DFT results

At the PBE+D3(BJ) level, 2H-tin disulfide in P-3m1 (-0.8% biaxial strain in the (0001) plane) shows a lattice constant a of 3.638 Å, a lattice constant c of 5.840 Å, a density of 4.536 g/cm³, a mean distance to the nearest neighbour of 2.574 Å, a shortest distance from S to its first shell of neighbours of 2.574 Å and a longest distance from S to its first shell of neighbours of 2.574 Å. When unstrained SnS2 (CdI2 type, P-3m1) is measured, a = 3.639, c = 5.884 Å. When unstrained SnS2 (berndtite, P-3m1) is measured, the density is 4.5 g/cm³ (synthetic).

According to GGA-PBEsol, AsNa in P2<sub>1</sub>2<sub>1</sub>2<sub>1</sub> (at 4 GPa) has a lattice constant a of 5.711 Å, a density of 3.839 g/cm³, a mean distance to the nearest neighbour of 2.617 Å, a shortest distance from Na to its first shell of neighbours of 2.799 Å, a longest distance from Na to its first shell of neighbours of 3.110 Å and a change in volume of -11.29 %.

According to GGA-PBE, AlBiGaSb in P3m1 (+1.5% biaxial strain in the (0001) plane) has a lattice constant a of 4.527 Å, a lattice constant c of 7.311 Å, a density of 5.469 g/cm³, a mean distance to the nearest neighbour of 2.741 Å, a shortest distance from Bi to its first shell of neighbours of 2.778 Å and a longest distance from Bi to its first shell of neighbours of 2.793 Å.

According to GGA-PBEsol, COSSi<sub>2</sub> in Cc (-1.6% uniaxial strain along [010]) has a lattice constant a of 9.346 Å, a lattice constant b of 6.076 Å, a lattice constant c of 5.453 Å, a density of 2.497 g/cm³, a mean distance to the nearest neighbour of 1.783 Å and a shortest distance from O to its first shell of neighbours of 1.641 Å.

According to GGA-PBEsol, O<sub>4</sub>TiW in Cmmm (+2% uniaxial strain along [010]) has a lattice constant a of 6.636 Å, a lattice constant b of 6.995 Å, a lattice constant c of 2.814 Å, a density of 7.518 g/cm³, a mean distance to the nearest neighbour of 1.981 Å and a shortest distance from Ti to its first shell of neighbours of 1.957 Å.

At the PBE+D3(BJ) level, Bi<sub>4</sub>BrCl<sub>3</sub>O<sub>4</sub> in Amm2 (-1.5% biaxial strain in the (001) plane) shows a lattice constant a of 3.855 Å, a lattice constant b of 7.709 Å, a lattice constant c of 15.43 Å, a density of 7.867 g/cm³, a mean distance to the nearest neighbour of 2.565 Å and a shortest distance from Cl to its first shell of neighbours of 3.026 Å.

At the LDA level, Ge<sub>2</sub>O<sub>8</sub>SiZr in Cmm2 shows a lattice constant a of 6.201 Å, a lattice constant b of 6.358 Å, a lattice constant c of 5.844 Å, a density of 5.659 g/cm³ and a mean distance to the nearest neighbour of 1.837 Å.

At the PBE+U level, hexagonal lutetium manganite in P6<sub>3</sub>cm shows a lattice constant a of 6.081 Å and a lattice constant c of 11.43 Å. Experimentally, LuMnO3 (P63cm) has a = 6.035, c = 11.36 Å (hexagonal, LuMnO3 type, prepared at 1400 °C, air-quenched).

At the GGA-PBEsol level, Hf2Si2PI in P4mm shows a lattice constant a of 3.561 Å, a lattice constant c of 8.852 Å, a density of 8.448 g/cm³, a mean distance to the nearest neighbour of 2.659 Å, a shortest distance from P to its first shell of neighbours of 2.648 Å and a longest distance from P to its first shell of neighbours of 2.648 Å.

At the PBE+D3(BJ) level, Hf<sub>2</sub>S<sub>8</sub>TiZr in P2/m (+3% uniaxial strain along [010]) shows a lattice constant a of 8.286 Å, a lattice constant b of 3.668 Å, a lattice constant c of 8.414 Å, a density of 4.900 g/cm³, a mean distance to the nearest neighbour of 2.496 Å and a shortest distance from Zr to its first shell of neighbours of 2.554 Å.

According to r²SCAN, ordered Ge<sub>1.5</sub>Si<sub>1.5</sub>N<sub>4</sub> in Pm (-0.8% biaxial strain in the (001) plane) has a lattice constant a of 7.748 Å, a lattice constant b of 2.969 Å, a lattice constant c of 7.856 Å, a density of 4.372 g/cm³, a mean distance to the nearest neighbour of 1.761 Å and a shortest distance from Ge to its first shell of neighbours of 1.790 Å.

According to GGA-PBE, ordered Al<sub>0.25</sub>Ga<sub>0.75</sub>Sb in P3m1 (at 2 GPa) has a lattice constant a of 4.327 Å, a lattice constant c of 14.24 Å, a density of 5.200 g/cm³, a mean distance to the nearest neighbour of 2.654 Å, a shortest distance from Ga to its first shell of neighbours of 2.653 Å and a longest distance from Ga to its first shell of neighbours of 2.664 Å.

According to GGA-PBE, ilmenite nickel titanate (-2.4% biaxial strain in the (0001) plane) has a lattice constant a of 4.944 Å, a lattice constant c of 14.13 Å, a density of 5.147 g/cm³, a mean distance to the nearest neighbour of 1.898 Å, a shortest distance from O to its first shell of neighbours of 1.866 Å and a longest distance from O to its first shell of neighbours of 2.112 Å. Measurements on unstrained NiTiO3 (R-3) find a = 5.03, c = 13.79 Å and a density of 5.097 g/cm³.

At the r2SCAN+D3(BJ) level, PtSSe in P3m1 (+1.5% biaxial strain in the (0001) plane) shows a lattice constant a of 3.689 Å, a lattice constant c of 15.09 Å, a density of 8.572 g/cm³, a mean distance to the nearest neighbour of 2.459 Å, a shortest distance from S to its first shell of neighbours of 2.421 Å and a longest distance from S to its first shell of neighbours of 2.431 Å.

At the r2SCAN+D3(BJ) level, H2O in P42nm (+3.6% uniaxial strain along [001]) (remark: doubtful) shows a lattice constant a of 3.306 Å.

At the r²SCAN level, BaO<sub>6</sub>SrZr<sub>2</sub> in P4/mmm (+1.6% uniaxial strain along [001]) shows a lattice constant a of 5.892 Å, a lattice constant c of 4.244 Å, a density of 5.674 g/cm³, a mean distance to the nearest neighbour of 2.264 Å, a shortest distance from Zr to its first shell of neighbours of 2.083 Å and a longest distance from Zr to its first shell of neighbours of 2.122 Å.